First-principles data

## Fe3 Pd5 [P4/mmm], copper-for-iron substitution (site 1 of 2), 16.7% Cu-doped
PBEsol results
cell parameter a: 2.707 Å
length of lattice vector c: 14.79 Å
⟨dNN⟩ (dopant site, 12-fold coordination): 2.631 Å
per-atom volume change ΔV/V0: -0.205 %

## SrAu6Si [R-3m]
r2SCAN results
cell parameter a: 6.727 Å
length of lattice vector c: 13.20 Å
crystallographic density Dx: 12.49 g/cm³
average nearest-neighbor distance: 2.582 Å
minimum distance between any two atoms: 2.458 Å

## Ga1 Mg3 Ni2 [Fd3̄m], germanium-for-gallium substitution, 1-in-4 replacement
r2SCAN results
cell parameter a: 11.41 Å
⟨dNN⟩ (dopant site, 6-fold coordination): 2.433 Å
per-atom volume change ΔV/V0: -0.194 %

## Ag1 F2 Ni1 [R3̄m]
r2SCAN results
cell parameter a: 2.950 Å
length of lattice vector c: 24.66 Å
crystallographic density Dx: 5.483 g/cm³
average nearest-neighbor distance: 2.234 Å
minimum distance between any two atoms: 1.995 Å

## Co1 F6 Ir1 [R3̄]
r2SCAN results
cell parameter a: 4.991 Å
length of lattice vector c: 13.62 Å

## Pd3 Te2 [R32]
r2SCAN results
cell parameter a: 6.796 Å
length of lattice vector c: 8.067 Å
crystallographic density Dx: 8.869 g/cm³
average nearest-neighbor distance: 2.682 Å
minimum distance between any two atoms: 2.682 Å
lab value: Pd3 Te2 (Rh3Te2 type, Cmcm): density 9.87 g/cm³ (X-ray density, X-ray diffraction)

## Al1 In2 Mg9 [P4/mmm]
r2SCAN results
cell parameter a: 4.439 Å
length of lattice vector c: 13.22 Å

## CaMg2Ir [Cmcm], Pb substituting for Mg, 1 in 16
r2SCAN results
cell parameter a: 4.257 Å
lattice parameter b: 10.39 Å
length of lattice vector c: 8.013 Å
⟨dNN⟩ (dopant site, 12-fold coordination): 3.164 Å
per-atom volume change ΔV/V0: 0.555 %

## Ge1 N2 O1 Si1 [Cc], gallium-for-silicon substitution, 25% Ga-doped
r2SCAN results
cell parameter a: 9.292 Å
lattice parameter b: 5.654 Å
length of lattice vector c: 5.066 Å
⟨dNN⟩ (dopant site, 4-fold coordination): 1.877 Å
per-atom volume change ΔV/V0: 3.885 %

## Cs2BaCd2Te4 [P-1], I substituting for Te (3-fold site), 1 in 12
r2SCAN results
cell parameter a: 4.952 Å
lattice parameter b: 9.165 Å
length of lattice vector c: 9.486 Å
⟨dNN⟩ (dopant site, 3-fold coordination): 3.272 Å
per-atom volume change ΔV/V0: 1.792 %

## Mg2 Sn5 [P4/mbm]
PBEsol results
cell parameter a: 10.39 Å
length of lattice vector c: 3.238 Å
crystallographic density Dx: 6.098 g/cm³
average nearest-neighbor distance: 3.099 Å
minimum distance between any two atoms: 3.067 Å

## LaBi2AlO6 [R3], Sr substituting for La, 1 in 4
PBEsol results
cell parameter a: 5.798 Å
length of lattice vector c: 14.72 Å
⟨dNN⟩ (dopant site, 6-fold coordination): 2.508 Å
per-atom volume change ΔV/V0: 0.717 %

## La1 Lu1 O9 Y4 [Cm], chlorine-for-oxygen substitution (next to 2 La and 3 Y), 1-in-27 replacement
r2SCAN results
cell parameter a: 13.88 Å
lattice parameter b: 3.567 Å
length of lattice vector c: 8.757 Å
⟨dNN⟩ (dopant site, 5-fold coordination): 2.790 Å
per-atom volume change ΔV/V0: 1.579 %

## Mg5 P1 Rh6 [C2/m]
r2SCAN results
cell parameter a: 7.507 Å
lattice parameter b: 12.84 Å
length of lattice vector c: 4.313 Å

## Cd5 Hg1 Mg1 Te7 [P1]
r2SCAN results
cell parameter a: 4.635 Å
lattice parameter b: 10.34 Å
length of lattice vector c: 11.34 Å

## cubic MgZrF₆, vanadium-for-zirconium substitution, 1-in-4 replacement
r2SCAN results
cell parameter a: 7.908 Å
⟨dNN⟩ (dopant site, 6-fold coordination): 1.862 Å
per-atom volume change ΔV/V0: -2.666 %